Computed values

r2SCAN meta-GGA predicts that NiCu3Co (space group #8) has a spin polarisation near the Fermi level of -48.50 %, a shear modulus (Hill average) of 61.39 GPa, a Young's modulus (Hill average) of 164.8 GPa, a largest spin moment on one atom of 1.943 μB, a Poisson's ratio (Hill average) of 0.343 and a longitudinal speed of sound in a polycrystal of 5.306 km/s.
r2SCAN meta-GGA predicts that a neutral Cr vacancy in W3Cr2N5 (space group P-6m2) (40-atom cell) has a spin polarisation near the Fermi level of 21.67 % and a net spin moment of the cell of 12.68 μB.
r2SCAN meta-GGA predicts that magnesium replacing zinc (Mg_Zn) in V2ZnO4 (space group #141) (1 in 4) (remark: not the ground state) has a spin polarisation near the Fermi level of 99.74 %, a net spin moment of the cell of 16 μB and a largest spin moment on one atom of 1.652 μB.
r2SCAN meta-GGA predicts that Au substituting for Ag in Co3Ag (space group P-6m2) (1 in 9) has a spin polarisation near the Fermi level of -67.54 %.
r2SCAN meta-GGA predicts that a neutral Ag vacancy (site 2 of 2) in Ag3Ni3TeO8 (space group C2/m) (30-atom cell) (remark: doubtful: the average over energy may be far from the value at the Fermi level itself, and can even change the other way) has a spin polarisation near the Fermi level of 88.70 %.
rVV10 predicts that phosphorus replacing oxygen (P_O) in CoSr2O2Br2 (space group #139) (1 in 10) has a spin polarisation near the Fermi level of -67.97 %, a net spin moment of the cell of 12.34 μB and a largest spin moment on one atom of 2.200 μB.
HSE12s gives manganese replacing titanium (Mn_Ti) in In2ZnTi (space group #123) (25% Mn) a spin polarisation near the Fermi level of 5.59 %, a net spin moment of the cell of 5.301 μB and a largest spin moment on one atom of 4.476 μB.
r2SCAN meta-GGA predicts that the (0001) Cd2EuSb2 surface (space group #164) (14.9 Å film) has a spin polarisation near the Fermi level of 96.75 % and a largest spin moment on one atom of 6.578 μB.